| Crystal | Symmetry | Functional | Wavelength of the dip in reflectivity [nm] | R at the reflectance dip [%] |
|---|---|---|---|---|
| hexagonal ZrRuGa | P$\bar{6}$2m | r2SCAN | 440 | 49 |